Calculations on tetragonal BaAl2Te4(100) with a tetragonal BAsO4(100) overlayer with r²SCAN+rVV10 yield a separation work of 0.194 J/m^2, a d_min (film–substrate) of 3.01 Å and an interfacial dipole energy of -0.183 eV. Calculations on rock salt hafnium carbide (Fm-3m) with r²SCAN+rVV10 yield a magnetic moment of 0.0 μB/atom. With DFT (PBEsol), we obtain for W2Be (I4/mcm) a volume per atom of 13 A^3/atom. With r²SCAN+rVV10, we obtain for R-3m Pt3Te4(0001) on Fm-3m NaH(100) (remark: this method failed a lab check: work of separation) a separation work of 0.287 J/m^2.